Simulation summary

Q: What does GGA-PBE give for Sc3InN4 [R-3m] (remark: doubtful: it includes the strain energy of another functional's geometry)?
A: The formation energy is -1.5 eV per atom.

Q: What does SCAN give for Cd4SSe3 [P4/mmm] (remark: doubtful: it includes the strain energy of another functional's geometry)?
A: The formation energy is -0.6 eV per atom.

Q: What does r²SCAN give for hexagonal Co6 Ge6 Mg1 [P6/mmm]?
A: The formation energy is -0.1 eV per atom.

Task: estimate the MACE-MPA-0 (machine-learned potential) result for orthorhombic Al1 La2 O6 Y1 [Amm2].
Answer: formation energy -3.5 eV per atom

Task: estimate the GGA-PBE result for WTaO4 [P-421m].
Answer: formation energy -2.2 eV per atom

Q: What does PET-MAD-S 1.6 (machine-learned potential) give for PbSn4S5 [I4/mmm]?
A: The formation energy is -0.5 eV per atom.

Q: What does MS2 give for TiAl3-type NbGa3 (remark: doubtful: it includes the strain energy of another functional's geometry)?
A: The formation energy is -0.4 eV per atom.

Task: estimate the PET-OMat-S (machine-learned potential) result for rhombohedral Fe1 Ru1 Si4 [R-3m].
Answer: formation energy -0.3 eV per atom

Task: estimate the revTPSS result for trigonal Hg1 Sb1 Se2 [P3m1] (remark: doubtful: it includes the strain energy of another functional's geometry).
Answer: formation energy 0.1 eV per atom

Task: estimate the GGA-PBE result for spinel manganese gallate (remark: not the ground state; doubtful: it includes the strain energy of another functional's geometry).
Answer: formation energy -1.7 eV per atom

Q: What does GGA-PBEsol give for tetragonal N5 Sc3 Y2 [I4/mmm]?
A: The formation energy is -2.0 eV per atom.

Task: estimate the GGA-PBEsol result for trigonal Cd3 Mg1 S6 Zn2 [P3m1].
Answer: formation energy -0.8 eV per atom

Task: estimate the PBE+D3(BJ) result for AlSbNP [P3m1].
Answer: formation energy -0.2 eV per atom

Q: What does revTPSS give for Sc2TaNbO8 [P2] (remark: doubtful: it includes the strain energy of another functional's geometry)?
A: The formation energy is -3.1 eV per atom.

Task: estimate the PW91 result for Al3As2Sb [P3m1] (remark: doubtful: it includes the strain energy of another functional's geometry).
Answer: formation energy -0.4 eV per atom

Task: estimate the MACE-MPA-0 (machine-learned potential) result for hexagonal Co2 Ni1 Ru1 [P-6m2] (remark: not the ground state).
Answer: formation energy 0.1 eV per atom

Task: estimate the PET-OMat-S (machine-learned potential) result for half-Heusler TaFeSb [F-43m].
Answer: formation energy -0.3 eV per atom

Task: estimate the GGA-PBEsol result for MgGeN2 [R-3m] (remark: doubtful).
Answer: formation energy -0.5 eV per atom

Task: estimate the PET-OMat-S (machine-learned potential) result for Si2CGe [P-4m2].
Answer: formation energy 0.3 eV per atom

Q: What does PBE+U give for monoclinic Fe1 Na2 O8 S2 [C2/c]?
A: The formation energy is -2.1 eV per atom.

Q: What does SevenNet-l3i5 (machine-learned potential) give for trigonal Ga1 In2 N3 [P3m1]?
A: The formation energy is -0.1 eV per atom.

Task: estimate the GGA-PBE result for rhombohedral Cu3 Pd3 Sn2 [R3m].
Answer: formation energy -0.3 eV per atom

Q: What does GGA-PBE give for rhombohedral Ag1 K1 O6 Ta2 [R32] (remark: doubtful)?
A: The formation energy is -2.4 eV per atom.

Task: estimate the rev-vdW-DF2 result for HfSiC2 [P3m1].
Answer: formation energy -0.2 eV per atom

Task: estimate the PET-OMAD-S+D3(BJ) (machine-learned potential) result for monoclinic Al1 Ga1 In1 P3 [Cm].
Answer: formation energy -0.3 eV per atom

Task: estimate the GGA-PBEsol result for orthorhombic BiSbO4 (bismuth antimonate) [Cmmm].
Answer: formation energy -1.4 eV per atom

Q: What does GGA-PBE give for trigonal Co1 Ni7 Si4 [P-3m1]?
A: The formation energy is -0.5 eV per atom.

Q: What does MS2 give for tetragonal Si1 Sn3 [P-4m2]?
A: The formation energy is 0.1 eV per atom.

Task: estimate the PET-OMAD-S (machine-learned potential) result for NbWAsP3 [Cm].
Answer: formation energy -0.6 eV per atom

Task: estimate the DFT-LDA result for trigonal S1 Se1 Sn1 [P3m1] (20% unlike-species pairs, P3m1 ordering) (remark: doubtful: it includes the strain energy of another functional's geometry).
Answer: formation energy -0.4 eV per atom

Q: What does DFT-LDA give for rhombohedral In1 N7 Sc3 Y3 [R3m]?
A: The formation energy is -2.1 eV per atom.

Task: estimate the DFT-LDA result for SrCaSbI [Pmmm].
Answer: formation energy -1.5 eV per atom